CuAl3N2S2 [P-4m2, no. 115]
functional: mTASK
calculated smallest direct gap: 1.863 eV

K3H2F [P-3m1, no. 164]
functional: RPA@r2SCAN
formation energy from the elements: -1.2 eV per atom

Ti2NbNi [P4/mmm, no. 123]
functional: GGA-PBEsol
lowest optical phonon frequency at Γ (imaginary shown as negative): 141.7 1/cm
ρab (phonon-limited, 300 K): 25.27 uOhm cm
ρc (phonon-limited, 300 K): 49.14 uOhm cm
electron-phonon coupling constant λ: 0.672
conduction-electron mean free path at 300 K: 2.812 nm

MgVRh2 [P4/mmm, no. 123]
functional: TM
formation energy from the elements: -0.4 eV per atom

NbRe4 [I4/mmm, no. 139]
functional: GGA-PBEsol
formation energy from the elements: 0.1 eV per atom

In3Al2N2P3 [R3m], -1.2% uniaxial strain along [1-100]
functional: GGA-PBEsol
volume per atom: 19 A^3/atom

Si3CGe2 [I-4m2]
functional: HSEsol
calculated band gap Eg: 0.0 eV

Ba2ZnO3 [Pnma], on the lattice of Sr2ZnO3
functional: HSE06 hybrid DFT
calculated band gap Eg: 4.0 eV

SrBa2Zn2Ga2 [R-3m, no. 166]
functional: r2SCAN meta-GGA
ρab (phonon-limited, 300 K): 63.81 uOhm cm
ρc (phonon-limited, 300 K): 363.9 uOhm cm
electron-phonon coupling constant λ: 0.417
conduction-electron mean free path at 300 K: 4.188 nm

VW3CN3 [Amm2]
functional: r2SCAN meta-GGA
volumetric mass density: 13.83 g cm⁻³
mean NN distance: 2.150 Å
lattice constant a: 2.798 Å
b-axis lattice constant: 5.701 Å
c lattice constant: 9.880 Å
⟨d⟩ from the V site to its 6 NNs: 2.142 Å

TaPtGe [P2_1/m, no. 11], on the lattice of VPtGe
functional: BEEF-vdW
electronic density of states near the Fermi level (within about 0.2 eV): 0.352 states/eV per atom

InGa4P2As3 [R3m, no. 160]
functional: r2SCAN meta-GGA
lowest optical phonon frequency at Γ (imaginary shown as negative): 43.64 1/cm

zinc-blende CdTe [F-43m], +1% uniaxial strain along [001]
functional: RS-DDH
calculated smallest direct gap: 1.277 eV
experiment: unstrained CdTe (F-43m): band gap = 1.45 eV (bulk)

CaAg2Ga [R-3m]
functional: r2SCAN+SOC
volume per atom: 22 A^3/atom

SrInGe [C2/m]
functional: HSE03
electronic density of states near the Fermi level (within about 0.2 eV): 0.185 states/eV per atom

BaSr2As2 [P-3m1]
functional: RPA@r2SCAN
remark: doubtful: it includes the strain energy of another functional's geometry
formation energy from the elements: -1.3 eV per atom

KNa3N4Cl2 [Cm, no. 8]
functional: HSE06 hybrid DFT
calculated band gap Eg: 0.0 eV

TiPdAl [P6_3/mmc, no. 194]
functional: PBEsol+DMFT
largest local d moment surviving at long times in the paramagnet: 0.209 μB
maximum short-time (τ = 0) d-shell moment: 1.652 μB
mass enhancement m*/m: 1.187

KNaCa2F2Br4 [Amm2]
functional: GGA-PBEsol
lowest optical phonon frequency at Γ (imaginary shown as negative): 36.96 1/cm
one-third of the trace of the high-frequency dielectric tensor: 2.784
static refractive index n(0) averaged over directions: 1.669

ZrGa2-type TiAl2, +4.5% shear strain between [100] and [001]
functional: r2SCAN meta-GGA
lowest optical phonon frequency at Γ (imaginary shown as negative): 224.0 1/cm

HfTa2N [P4/nmm, no. 129], at 6 GPa
functional: SCAN+rVV10
calculated band gap Eg: 0.0 eV

Si3GeSn2 [P3m1, no. 156]
functional: DFT-LDA
VRH shear modulus G: 46.62 GPa
E_VRH: 114.5 GPa
stiffness matrix element C11: 137.2 GPa
stiffness matrix element C12: 38.73 GPa
stiffness matrix element C13: 32.51 GPa

Rb2SCl6 [Fm-3m, no. 225]
functional: GGA-PBEsol
remark: without LO-TO splitting
highest optical phonon frequency at Γ: 351 1/cm

LuScB2O6 [R-3, no. 148], +1% uniaxial strain along [0001], other dimensions held
functional: CAM-B3LYP
calculated smallest direct gap: 9.914 eV
ΔE vs. the undeformed cell: 0.661 meV per atom
σ_uniaxial (tensile > 0): 1.969 GPa